crystal & space group & case & functional & remark & result \\
\hline
MgHgS2 & R-3m, rhombohedral & biaxial ε∥ = +0.5%, (0001) plane & PBEsol & - & lowest optical phonon at the zone centre (negative if imaginary) 83.00 cm⁻¹; mean electronic relative permittivity 5.985; long-wavelength refractive index (mean over directions) 2.446; birefringence (extraordinary less ordinary index) 0.900 \\
In2Ga2S3Se & R3m, rhombohedral & biaxial ε∥ = +1%, (0001) plane & r2SCAN+D3(BJ) & - & strain normal to the (0001) plane -0.652 % \\
MnPdNi4 & F-43m & - & vdW-DF-cx & - & volume 11.8 Å³/atom \\
W3Te4 & P63/m & on the lattice of Nb3Te4 & r2SCAN & - & lowest optical phonon at the zone centre (negative if imaginary) 33.58 cm⁻¹ \\
Nb6CN5 & Amm2, orthorhombic & - & HSEsol & - & calculated band gap 0.00 eV \\
Ge2STe & Cm, monoclinic & - & B3PW91 & - & calculated smallest direct gap 1.322 eV \\
BiTlF6 & R-3 & +1.2% biaxial strain in the (10-10) plane & r2SCAN & without LO-TO splitting & highest zone-center phonon 508 cm-1 \\
GaAl3N4 & P-4m2, tetragonal & -3.6% (001) biaxial strain, out-of-plane dimension fixed & PET-OMAD-S+D3(BJ) (machine-learned potential) & - & energy relative to the unstrained cell 40.62 meV/atom; mean in-plane stress, positive in tension -18.54 GPa \\
GaPS2Se2 & P1, triclinic & - & PBEsol+D3 & doubtful: it includes the strain energy of another functional's geometry & formation energy -0.39 eV/atom \\
Zn5Cu4 & I4/mmm, tetragonal & under an applied pressure of 12 GPa & r2SCAN+D3(BJ) & - & volume 11.5 Å³/atom \\
Ca4Zn & I4/mmm & - & r2SCAN & - & density of states within about 0.4 eV of the Fermi level 0.921 states/eV per atom \\
PdPt2Bi2 & R-3m, rhombohedral & biaxial ε∥ = +2%, (0001) plane & PBEsol & without LO-TO splitting & highest zone-center phonon 174 cm-1 \\
BaCaCuGa & R3m, rhombohedral & - & r2SCAN & - & resistivity times mean free path, ρλ (in the basal plane) 26.42 10⁻¹⁶ Ω m²; resistivity times mean free path, ρλ (along c) 29.21 10⁻¹⁶ Ω m² \\
BaMgSbF & P4/nmm, tetragonal & - & PBEsol & - & calculated band gap 1.16 eV \\
Rb2AsI5 & I4mm, tetragonal & - & PBEsol+D3(BJ) & doubtful & hole mass (harmonic mean over directions) 1.268 m_e \\
GeSiC & Imm2, orthorhombic & - & HSE06 & without LO-TO splitting & highest zone-center phonon 710 cm-1 \\
Sc2ZrIn & P4/mmm & -2% biaxial strain in the (001) plane & PBEsol & - & lowest optical phonon at the zone centre (negative if imaginary) 104.4 cm⁻¹ \\
MgCd2WO6 & R3 & - & PBEsol & - & calculated band gap 2.52 eV \\
Mo2Ru3Ag2Rh & Amm2 & - & r2SCAN+SOC & - & volume 14.8 Å³/atom \\
Ca2ZnNi2 & C2/m, monoclinic & - & HISS & - & volume 19.4 Å³/atom \\
Ba3SrNb2O9 & P-3m1 & - & MACE-MPA-0 (machine-learned potential) & - & formation energy -2.98 eV/atom \\
Pd3O4 & Cmmm & - & PBEsol & - & volume 12.2 Å³/atom \\
Sr2RuZnO6 & C2/m, monoclinic & - & BLYP+U & - & density of states within about 0.2 eV of the Fermi level 0.430 states/eV per atom; spin polarisation near the Fermi level 93.76 %; largest spin moment on one atom 1.250 μB \\
Cu2HgSiSTe2Se & Cm & - & PBEsol & - & formation energy -0.19 eV/atom \\